Simulation summary

r²SCAN+U run on Nd2Co(SO4)2(TeO3)2 (P-1, No. 2), absolute temperature 300 K finished: frequency below which heat is carried in 100 nm grains (90%) = 188 cm-1
DFT-r2SCAN run on scheelite-type KReO4, absolute temperature 300 K finished: frequency below which heat is carried in 100 nm grains (50%) = 39 cm-1, frequency below which heat is carried in 100 nm grains (90%) = 352 cm-1
DFT-r2SCAN run on LuNbO4 (C2/m, No. 12), absolute temperature 300 K finished: frequency below which heat is carried in 100 nm grains (50%) = 89 cm-1, frequency below which heat is carried in 100 nm grains (90%) = 398 cm-1
r²SCAN+rVV10 run on BaN (C2/m), at 300 K finished: frequency below which heat is carried in 100 nm grains (90%) = 204 cm-1
DFT-r2SCAN run on CdSO4·H2O (P21/c, No. 14), absolute temperature 300 K finished: frequency below which heat is carried in 100 nm grains (90%) = 117 cm-1
DFT-r2SCAN run on KYBeF6 (P21/m, No. 11), absolute temperature 300 K finished: frequency below which heat is carried in 100 nm grains (50%) = 77 cm-1
r²SCAN+rVV10 run on Cs2UO2Br4 (P21/c, No. 14), absolute temperature 300 K finished: frequency below which heat is carried in 100 nm grains (90%) = 84 cm-1
DFT-r2SCAN run on Na2PdC2 (P-3m1), at 300 K finished: frequency below which heat is carried in 100 nm grains (90%) = 406 cm-1
DFT-r2SCAN run on BaZn(CN2)2 (Pbca, No. 61), absolute temperature 300 K finished: frequency below which heat is carried in 100 nm grains (50%) = 41 cm-1
r²SCAN+U run on Ba4MnSb3O12 (Im-3m, No. 229), absolute temperature 300 K finished: frequency below which heat is carried in 100 nm grains (50%) = 78 cm-1, frequency below which heat is carried in 100 nm grains (90%) = 265 cm-1
r²SCAN+U run on dwornikite (NiSO4·H2O), absolute temperature 300 K finished: frequency below which heat is carried in 100 nm grains (90%) = 221 cm-1
DFT-r2SCAN run on FrCaBO3 (P213, No. 198), absolute temperature 300 K finished: frequency below which heat is carried in 100 nm grains (90%) = 232 cm-1
r²SCAN+U run on MgMnP2O7 (C2, No. 5), absolute temperature 300 K finished: frequency below which heat is carried in 100 nm grains (50%) = 175 cm-1, frequency below which heat is carried in 100 nm grains (90%) = 479 cm-1
r²SCAN+rVV10 run on Tm(OH)2Cl (Pnma, No. 62), absolute temperature 300 K finished: frequency below which heat is carried in 100 nm grains (90%) = 303 cm-1
DFT-r2SCAN run on Na2S2O8 (P-1, No. 2), absolute temperature 300 K finished: frequency below which heat is carried in 100 nm grains (50%) = 67 cm-1
r²SCAN+rVV10 run on Ce3Au3Bi4 (I-43d, No. 220), absolute temperature 300 K finished: frequency below which heat is carried in 100 nm grains (50%) = 29 cm-1, frequency below which heat is carried in 100 nm grains (90%) = 70 cm-1
DFT-r2SCAN run on KAlP4O12 (C2/m, No. 12), absolute temperature 300 K finished: frequency below which heat is carried in 100 nm grains (50%) = 95 cm-1
DFT-r2SCAN run on NaReO4 (I41/a), at 300 K finished: frequency below which heat is carried in 100 nm grains (90%) = 901 cm-1
r²SCAN+U run on Mn3Cr4CmO12 (Im-3), at 300 K finished: frequency below which heat is carried in 100 nm grains (50%) = 131 cm-1, frequency below which heat is carried in 100 nm grains (90%) = 371 cm-1
r²SCAN+U run on alpha-quartz-type FePO4, absolute temperature 300 K finished: frequency below which heat is carried in 100 nm grains (90%) = 155 cm-1
DFT-r2SCAN run on filled skutterudite ThOs4As12, absolute temperature 600 K finished: frequency below which heat is carried in 100 nm grains (50%) = 79 cm-1, frequency below which heat is carried in 100 nm grains (90%) = 196 cm-1
DFT-r2SCAN run on Sc2(CN2)3 (R-3c, No. 167), absolute temperature 300 K finished: frequency below which heat is carried in 100 nm grains (90%) = 245 cm-1
r²SCAN+rVV10 run on Rb2MoO2S2 (C2/c, No. 15), absolute temperature 300 K finished: frequency below which heat is carried in 100 nm grains (90%) = 192 cm-1
DFT-r2SCAN run on junitoite (CaZn2Si2O7·H2O), absolute temperature 300 K finished: frequency below which heat is carried in 100 nm grains (50%) = 72 cm-1, frequency below which heat is carried in 100 nm grains (90%) = 153 cm-1